Relaxed structures from a DFT study of a Ga vacancy near the interface of pseudomorphic Al0.5Ga0.5N on GaN(0001)

They can include metastable forms and reference structures, such as a clean host or a free molecule. Learned potentials proposed many of the starting structures, and made any amorphous part.

A periodic cell (Al80Ga239N320, charge -3), relaxed in HSE06:
639
Lattice="12.7344 11.0283 0 -12.7344 11.0283 0 0 0 25.6158" pbc="T T T"
N -0.001 1.838 0.71
N -4.777 4.594 0.682
N -1.591 4.598 0.718
N 1.589 4.594 0.665
N 4.776 4.596 0.709
N -6.369 7.352 0.683
N -3.18 7.353 0.728
N -0.004 7.352 0.673
N 3.185 7.356 0.709
N 6.366 7.352 0.673
N -11.141 10.109 0.719
N -7.962 10.106 0.674
N -4.773 10.11 0.725
N -1.594 10.108 0.682
N 1.593 10.111 0.725
N 4.773 10.109 0.68
N 7.959 10.111 0.727
N 11.139 10.108 0.68
N -9.553 12.865 0.665
N -6.363 12.866 0.709
N -3.186 12.866 0.68
N 0.001 12.868 0.728
N 3.181 12.866 0.683
N 6.368 12.868 0.728
N 9.548 12.866 0.68
N -4.777 15.624 0.674
N -1.592 15.625 0.727
N 1.589 15.624 0.684
N 4.777 15.626 0.729
N -3.185 18.381 0.727
N -0.004 18.38 0.683
N 3.185 18.384 0.729
Ga -3.182 3.675 1.346
Ga -4.778 6.432 1.345
Ga 1.59 6.425 1.342
Ga -6.376 9.193 1.346
Ga -0.004 9.181 1.346
Ga 6.36 9.181 1.346
Ga -1.6 11.944 1.343
Ga 4.77 11.942 1.343
Ga 11.142 11.947 1.344
Ga -7.967 11.951 1.343
Ga -3.197 14.703 1.346
Ga 3.178 14.703 1.343
Ga -4.789 17.455 1.348
Ga 1.585 17.463 1.344
Ga -0.003 20.221 1.346
Ga 0.011 3.678 1.356
Ga 3.178 3.673 1.358
Ga -1.58 6.433 1.361
Ga 4.776 6.431 1.355
Ga -9.546 9.203 1.362
Ga -3.179 9.193 1.358
Ga 3.188 9.186 1.357
Ga 9.555 9.193 1.358
Ga 1.595 11.948 1.356
Ga -11.136 11.957 1.356
Ga -4.777 11.953 1.357
Ga 7.966 11.95 1.357
Ga -6.369 14.706 1.355
Ga 0.002 14.709 1.357
Ga 6.374 14.709 1.357
Ga -1.591 17.466 1.358
Ga 4.78 17.469 1.358
N -3.186 3.676 3.297
N -0.005 3.667 3.282
N 3.181 3.674 3.282
N -4.775 6.432 3.3
N -1.585 6.431 3.308
N 1.594 6.442 3.274
N 4.771 6.444 3.282
N -9.55 9.197 3.309
N -6.369 9.189 3.298
N -3.18 9.189 3.308
N -0.002 9.19 3.298
N 3.184 9.198 3.304
N 6.364 9.19 3.298
N 9.549 9.189 3.308
N -11.153 11.948 3.282
N -7.951 11.945 3.274
N -4.769 11.945 3.304
N -1.593 11.947 3.299
N 4.772 11.949 3.299
N 7.958 11.95 3.307
N 11.135 11.943 3.296
N 1.593 11.951 3.307
N -6.361 14.695 3.282
N -3.187 14.704 3.298
N 0.002 14.707 3.308
N 3.181 14.706 3.3
N 6.367 14.707 3.308
N -4.784 17.457 3.3
N -1.594 17.462 3.308
N 1.589 17.463 3.3
N 4.776 17.465 3.309
N -0.004 20.217 3.298
Ga 0.009 1.843 3.941
Ga -4.769 4.595 3.944
Ga -3.174 7.347 3.943
Ga 3.182 7.338 3.94
Ga -6.364 7.358 3.944
Ga -4.778 10.11 3.941
Ga -1.588 10.107 3.944
Ga 1.591 10.104 3.94
Ga 4.774 10.105 3.943
Ga 7.953 10.106 3.941
Ga 11.143 10.111 3.944
Ga -6.38 12.871 3.941
Ga -3.189 12.868 3.944
Ga -0.003 12.866 3.939
Ga 3.184 12.867 3.941
Ga 6.366 12.866 3.939
Ga 9.556 12.868 3.943
Ga -1.601 15.622 3.941
Ga 1.591 15.628 3.942
Ga 4.774 15.627 3.939
Ga -3.197 18.375 3.943
Ga -0.004 18.386 3.944
Ga 3.182 18.393 3.943
Ga -1.571 4.586 3.955
Ga 1.606 4.587 3.998
Ga 4.759 4.586 3.995
Ga 0.02 7.338 3.958
Ga 6.348 7.339 3.958
Ga -11.143 10.132 3.955
Ga -7.961 10.133 3.958
Ga -9.551 12.883 3.998
Ga -4.798 15.615 3.958
N 1.422 4.693 5.834
N 4.942 4.692 5.832
N -9.551 12.668 5.834
N -0.014 1.83 5.892
N -4.789 4.59 5.899
N -1.635 4.587 5.902
N -6.358 7.338 5.899
N -3.182 7.351 5.899
N -0.013 7.395 5.904
N 3.182 7.368 5.892
N 6.378 7.395 5.904
N -11.174 10.074 5.902
N -7.93 10.074 5.904
N -4.767 10.104 5.898
N -1.594 10.123 5.899
N 1.592 10.121 5.898
N 4.772 10.121 5.899
N 7.959 10.123 5.897
N 11.132 10.104 5.9
N -6.356 12.858 5.892
N -3.179 12.864 5.899
N 0.002 12.869 5.898
N 3.183 12.873 5.899
N 6.362 12.869 5.898
N 9.544 12.864 5.899
N -4.735 15.616 5.904
N -1.58 15.618 5.897
N 1.594 15.625 5.899
N 4.77 15.625 5.897
N -3.188 18.379 5.899
N -0.011 18.366 5.899
N 3.182 18.379 5.899
Ga -3.189 3.675 6.532
Ga 0.042 3.688 6.516
Ga -4.767 6.427 6.529
Ga -1.571 6.422 6.519
Ga 1.602 6.39 6.517
Ga 4.763 6.389 6.516
Ga -9.552 9.214 6.518
Ga -6.36 9.183 6.531
Ga -3.179 9.188 6.528
Ga -0.002 9.198 6.532
Ga 3.182 9.178 6.528
Ga 6.367 9.198 6.531
Ga 9.543 9.188 6.528
Ga 1.592 11.948 6.53
Ga 4.773 11.948 6.53
Ga -11.112 11.977 6.516
Ga -7.992 11.977 6.517
Ga -4.787 11.951 6.528
Ga -1.595 11.952 6.531
Ga 7.96 11.951 6.53
Ga 11.152 11.952 6.528
Ga -6.413 14.716 6.516
Ga -3.18 14.703 6.532
Ga 0.003 14.706 6.53
Ga 3.183 14.709 6.53
Ga 6.361 14.706 6.53
Ga -4.799 17.45 6.519
Ga -1.603 17.455 6.529
Ga 1.59 17.468 6.528
Ga 4.775 17.468 6.528
Ga -0.008 20.211 6.531
N -3.194 3.674 8.495
N -0.016 3.673 8.494
N -4.775 6.43 8.491
N -1.594 6.434 8.491
N 1.586 6.447 8.492
N 4.778 6.447 8.494
N -9.552 9.187 8.49
N -6.361 9.181 8.494
N -3.182 9.19 8.493
N -0.003 9.201 8.495
N 3.182 9.196 8.495
N 6.368 9.201 8.495
N 9.546 9.19 8.493
N -11.154 11.935 8.494
N -7.95 11.935 8.492
N -4.773 11.944 8.495
N 11.137 11.944 8.492
N -1.591 11.951 8.492
N 1.591 11.952 8.494
N 4.773 11.952 8.492
N 7.955 11.95 8.495
N -6.355 14.701 8.494
N -3.176 14.703 8.495
N 0.002 14.705 8.494
N 3.182 14.706 8.491
N 6.361 14.705 8.494
N -4.777 17.462 8.489
N -1.595 17.458 8.493
N 1.59 17.461 8.49
N 4.774 17.46 8.492
N -0.008 20.21 8.494
N 3.182 3.675 8.746
Ga 0.01 1.844 9.111
Ga -4.774 4.594 9.12
Ga -1.585 4.59 9.112
Ga 1.617 4.581 9.076
Ga 4.747 4.579 9.079
Ga -3.179 7.349 9.116
Ga 0.008 7.349 9.109
Ga 3.181 7.337 9.111
Ga 6.358 7.349 9.109
Ga -6.364 7.352 9.118
Ga -11.146 10.117 9.111
Ga -7.958 10.118 9.109
Ga -4.778 10.11 9.118
Ga -1.591 10.111 9.119
Ga 1.591 10.106 9.12
Ga 4.773 10.107 9.117
Ga 7.956 10.11 9.121
Ga 11.142 10.111 9.116
Ga -9.551 12.896 9.075
Ga -6.382 12.872 9.111
Ga -3.189 12.867 9.117
Ga -0.003 12.866 9.122
Ga 3.183 12.868 9.119
Ga 6.365 12.866 9.122
Ga 9.555 12.867 9.117
Ga -4.785 15.62 9.109
Ga -1.596 15.621 9.122
Ga 1.592 15.627 9.119
Ga 4.772 15.625 9.121
Ga -3.193 18.377 9.116
Ga -0.004 18.381 9.118
Ga 3.181 18.387 9.116
N -0.008 1.834 11.089
N -4.78 4.595 11.083
N -1.607 4.595 11.086
N 1.558 4.617 11.103
N 4.806 4.614 11.109
N -6.365 7.348 11.082
N -3.189 7.351 11.085
N -0.006 7.364 11.08
N 3.18 7.356 11.089
N 6.374 7.364 11.081
N -11.151 10.096 11.086
N -7.953 10.098 11.08
N -4.777 10.106 11.087
N -1.593 10.115 11.082
N 1.588 10.112 11.088
N 4.776 10.115 11.082
N 7.956 10.112 11.088
N 11.141 10.108 11.082
N -9.55 12.827 11.103
N -6.367 12.862 11.089
N -3.181 12.867 11.083
N -0.003 12.866 11.087
N 3.184 12.87 11.082
N 6.362 12.866 11.088
N 9.549 12.867 11.082
N -4.763 15.626 11.081
N -1.591 15.621 11.088
N 1.594 15.624 11.081
N 4.77 15.621 11.087
N -3.186 18.38 11.085
N -0.001 18.376 11.082
N 3.18 18.375 11.085
Ga 3.18 3.675 11.612
Ga -3.187 3.676 11.715
Ga 0 3.681 11.701
Ga -4.777 6.431 11.716
Ga -1.588 6.433 11.7
Ga 1.584 6.431 11.712
Ga 4.779 6.433 11.702
Ga -9.55 9.194 11.7
Ga -6.371 9.187 11.713
Ga -3.183 9.191 11.704
Ga -0.005 9.19 11.714
Ga 3.184 9.187 11.703
Ga 6.364 9.19 11.714
Ga 9.551 9.191 11.704
Ga -11.139 11.945 11.7
Ga -7.966 11.943 11.711
Ga -4.779 11.95 11.702
Ga -1.597 11.947 11.717
Ga 1.592 11.948 11.707
Ga 4.771 11.945 11.717
Ga 7.961 11.95 11.706
Ga 11.143 11.948 11.713
Ga -6.367 14.709 11.701
Ga -3.188 14.704 11.715
Ga 0.001 14.706 11.707
Ga 3.18 14.704 11.718
Ga 6.367 14.706 11.707
Ga -4.782 17.459 11.711
Ga -1.594 17.462 11.705
Ga 1.588 17.461 11.716
Ga 4.775 17.464 11.705
Ga -0.004 20.216 11.713
N -3.219 3.658 13.69
N 0.02 3.69 13.671
N 3.152 3.658 13.659
N -4.807 6.415 13.69
N 1.559 6.426 13.695
N -1.563 6.452 13.665
N 4.806 6.46 13.671
N -9.521 9.205 13.665
N -6.396 9.169 13.689
N -3.153 9.208 13.666
N -0.032 9.177 13.69
N 3.213 9.214 13.666
N 6.336 9.177 13.69
N 9.579 9.207 13.666
N -7.983 11.923 13.694
N -1.621 11.931 13.691
N 4.743 11.933 13.691
N 11.106 11.927 13.69
N -11.121 11.958 13.67
N -4.742 11.963 13.666
N 1.622 11.968 13.667
N 7.986 11.966 13.667
N -6.33 14.719 13.671
N -3.211 14.687 13.691
N 0.031 14.723 13.667
N 3.152 14.688 13.691
N 6.395 14.723 13.667
N -4.806 17.445 13.689
N 1.561 17.443 13.69
N -1.562 17.478 13.666
N 4.805 17.478 13.666
N -0.034 20.197 13.689
Al 1.597 4.59 14.237
Ga 4.766 4.591 14.248
Al -9.553 12.874 14.237
Ga 0 1.839 14.273
Al -4.777 4.594 14.265
Ga -1.59 4.596 14.274
Al -6.369 7.351 14.264
Ga -3.181 7.353 14.276
Al -0.001 7.352 14.262
Ga 3.184 7.354 14.273
Al 6.364 7.352 14.262
Ga -11.142 10.111 14.274
Al -7.96 10.109 14.262
Ga -4.774 10.111 14.275
Al -1.594 10.109 14.264
Ga 1.593 10.111 14.276
Al 4.773 10.109 14.264
Ga 7.96 10.111 14.276
Al 11.14 10.108 14.262
Ga -6.366 12.867 14.273
Al -3.186 12.866 14.264
Ga 0.001 12.868 14.278
Al 3.181 12.866 14.267
Ga 6.368 12.868 14.278
Al 9.549 12.866 14.264
Al -4.779 15.622 14.262
Ga -1.591 15.625 14.277
Al 1.59 15.624 14.267
Ga 4.776 15.626 14.279
Ga -3.184 18.381 14.276
Al -0.003 18.38 14.264
Ga 3.185 18.384 14.276
N 0.025 1.853 16.239
N -4.81 4.577 16.165
N -1.567 4.614 16.239
N 1.558 4.577 16.15
N 4.803 4.612 16.227
N -6.401 7.332 16.164
N -0.036 7.336 16.164
N 6.337 7.336 16.163
N -3.157 7.37 16.239
N 3.211 7.372 16.239
N -11.115 10.122 16.239
N -7.992 10.087 16.163
N -4.747 10.125 16.239
N -1.626 10.092 16.164
N 1.619 10.128 16.239
N 4.742 10.093 16.164
N 7.987 10.127 16.239
N 11.109 10.09 16.163
N -9.584 12.847 16.15
N -3.216 12.848 16.164
N 3.15 12.849 16.166
N 9.516 12.848 16.164
N -6.337 12.882 16.239
N 0.028 12.884 16.241
N 6.394 12.884 16.241
N -4.805 15.607 16.164
N -1.562 15.64 16.24
N 1.559 15.605 16.166
N 4.803 15.64 16.241
N -3.154 18.398 16.239
N -0.033 18.36 16.164
N 3.211 18.395 16.239
Ga -3.193 3.672 16.802
Al 0.006 3.68 16.788
Ga 3.174 3.671 16.785
Ga -4.785 6.428 16.803
Al -1.588 6.437 16.797
Ga 1.582 6.425 16.792
Al 4.779 6.434 16.788
Al -9.547 9.193 16.797
Ga -6.377 9.186 16.802
Al -3.18 9.194 16.799
Ga -0.01 9.185 16.802
Al 3.188 9.193 16.798
Ga 6.358 9.185 16.802
Al 9.555 9.194 16.798
Ga -7.971 11.944 16.792
Ga -1.602 11.943 16.804
Ga 4.766 11.942 16.805
Ga 11.134 11.943 16.801
Al -11.136 11.952 16.788
Al -4.772 11.951 16.797
Al 1.596 11.951 16.801
Al 7.964 11.951 16.8
Al -6.366 14.709 16.788
Ga -3.194 14.7 16.802
Al 0.004 14.708 16.801
Ga 3.174 14.7 16.806
Al 6.372 14.708 16.801
Ga -4.785 17.457 16.801
Al -1.588 17.465 16.799
Ga 1.582 17.457 16.804
Al 4.78 17.465 16.8
Ga -0.01 20.214 16.802
N 0.033 3.697 18.687
N -1.559 6.454 18.693
N 4.809 6.454 18.687
N -9.517 9.209 18.694
N -3.15 9.21 18.694
N 3.217 9.213 18.694
N 9.584 9.21 18.694
N -11.109 11.966 18.687
N -4.74 11.966 18.693
N 1.625 11.969 18.696
N 7.991 11.968 18.695
N -6.333 14.725 18.687
N 0.034 14.725 18.697
N 6.4 14.725 18.697
N -1.558 17.481 18.695
N 4.809 17.481 18.696
N -3.217 3.658 18.764
N 3.151 3.658 18.752
N -4.808 6.415 18.765
N 1.559 6.416 18.757
N -6.399 9.171 18.763
N -0.032 9.174 18.763
N 6.335 9.174 18.763
N -7.991 11.928 18.756
N -1.623 11.93 18.765
N 4.743 11.931 18.766
N 11.109 11.929 18.762
N -3.215 14.686 18.764
N 3.151 14.687 18.767
N -4.807 17.444 18.762
N 1.559 17.443 18.765
N -0.033 20.2 18.763
Ga 0.009 1.844 19.325
Al -4.781 4.593 19.333
Ga -1.583 4.6 19.329
Al 1.586 4.592 19.322
Ga 4.782 4.599 19.323
Al -6.373 7.349 19.333
Al -0.006 7.349 19.328
Al 6.36 7.349 19.328
Ga -3.176 7.357 19.333
Ga 3.191 7.356 19.326
Ga -11.135 10.116 19.329
Al -7.965 10.107 19.328
Ga -4.768 10.114 19.332
Al -1.598 10.106 19.332
Ga 1.599 10.114 19.333
Al 4.769 10.107 19.332
Ga 7.966 10.114 19.333
Al 11.136 10.106 19.331
Al -9.557 12.864 19.322
Ga -6.361 12.872 19.326
Al -3.19 12.863 19.331
Ga 0.007 12.872 19.335
Al 3.177 12.864 19.335
Ga 6.375 12.872 19.335
Al 9.545 12.863 19.331
Al -4.783 15.62 19.328
Ga -1.585 15.629 19.334
Al 1.585 15.621 19.335
Ga 4.783 15.629 19.336
Ga -3.177 18.386 19.333
Al -0.007 18.378 19.333
Ga 3.191 18.386 19.334
N -4.812 4.576 21.225
N 1.556 4.575 21.213
N -6.403 7.332 21.225
N -0.036 7.333 21.219
N 6.332 7.333 21.219
N -7.994 10.088 21.219
N -1.628 10.09 21.224
N 4.74 10.091 21.223
N 11.106 10.089 21.222
N -9.587 12.846 21.213
N -3.218 12.847 21.223
N 3.148 12.847 21.227
N 9.514 12.847 21.223
N -4.81 15.604 21.219
N 1.556 15.604 21.227
N -0.036 18.36 21.225
N 0.029 1.856 21.286
N -1.563 4.613 21.288
N 4.806 4.613 21.282
N -3.154 7.371 21.293
N 3.213 7.371 21.286
N -11.113 10.126 21.289
N -4.745 10.126 21.292
N 1.621 10.129 21.293
N 7.989 10.128 21.293
N -6.337 12.884 21.286
N 0.03 12.885 21.296
N 6.397 12.885 21.296
N -1.562 15.642 21.294
N 4.805 15.642 21.297
N -3.153 18.399 21.293
N 3.213 18.397 21.294
Ga -3.193 3.671 21.865
Al 0.006 3.68 21.859
Ga 3.173 3.671 21.856
Ga -4.786 6.428 21.867
Al -1.586 6.437 21.863
Ga 1.581 6.426 21.859
Al 4.78 6.436 21.859
Al -9.546 9.195 21.864
Ga -6.378 9.186 21.865
Al -3.179 9.194 21.867
Ga -0.011 9.184 21.864
Al 3.188 9.193 21.863
Ga 6.356 9.184 21.864
Al 9.556 9.194 21.867
Ga -7.971 11.943 21.859
Ga -1.603 11.942 21.867
Ga 4.765 11.941 21.867
Ga 11.133 11.942 21.862
Al -11.137 11.951 21.859
Al -4.771 11.951 21.863
Al 1.596 11.951 21.868
Al 7.964 11.951 21.867
Al -6.364 14.708 21.859
Ga -3.196 14.699 21.865
Al 0.004 14.708 21.869
Ga 3.173 14.699 21.869
Al 6.373 14.708 21.869
Ga -4.787 17.456 21.863
Al -1.588 17.465 21.868
Ga 1.581 17.457 21.868
Al 4.78 17.466 21.869
Ga -0.011 20.214 21.865
N 0.034 3.697 23.748
N 4.811 6.455 23.748
N -11.108 11.967 23.748
N -6.332 14.725 23.748
N -3.218 3.657 23.819
N 3.149 3.656 23.805
N -4.809 6.414 23.822
N 1.557 6.414 23.81
N -1.557 6.454 23.754
N -9.516 9.21 23.754
N -6.401 9.171 23.819
N -3.148 9.211 23.759
N -0.034 9.172 23.818
N 3.218 9.213 23.753
N 6.332 9.172 23.818
N 9.585 9.21 23.759
N -7.993 11.927 23.81
N -1.626 11.928 23.822
N 4.741 11.929 23.823
N 11.106 11.927 23.815
N -4.739 11.967 23.753
N 1.627 11.969 23.76
N 7.993 11.968 23.759
N -3.218 14.685 23.819
N 0.035 14.726 23.761
N 3.149 14.686 23.824
N 6.402 14.726 23.761
N -4.81 17.442 23.816
N 1.557 17.443 23.823
N -1.558 17.482 23.76
N 4.81 17.483 23.761
N -0.035 20.199 23.819
Ga 0.006 1.842 24.389
Al -4.777 4.594 24.404
Ga -1.583 4.599 24.393
Al 1.589 4.592 24.397
Ga 4.778 4.597 24.39
Al -0.003 7.349 24.4
Al 6.361 7.348 24.4
Al -6.37 7.352 24.405
Ga -3.175 7.355 24.397
Ga 3.189 7.354 24.388
Ga -11.137 10.116 24.393
Al -7.964 10.11 24.4
Ga -4.77 10.114 24.396
Al -1.595 10.107 24.404
Ga 1.598 10.111 24.395
Al 4.77 10.106 24.403
Ga 7.963 10.112 24.396
Al 11.138 10.108 24.403
Al -9.555 12.866 24.397
Ga -6.363 12.871 24.388
Al -3.19 12.864 24.403
Ga 0.004 12.87 24.396
Al 3.179 12.864 24.404
Ga 6.373 12.87 24.396
Al 9.548 12.865 24.402
Al -4.783 15.621 24.4
Ga -1.589 15.627 24.397
Al 1.587 15.623 24.405
Ga 4.781 15.629 24.397
Ga -3.182 18.383 24.397
Al -0.006 18.381 24.404
Ga 3.189 18.388 24.398
